Simulation summary

Calculations on Sn diffusion along the Σ3(112)[1-10] symmetric tilt GB in fcc Rh with GGA-PBEsol (remark: the same calculation in r2SCAN missed its lab check) yield an E_segr vs the solute in its ground-state site in bulk Rh (<0 = bound) of -0.37 eV.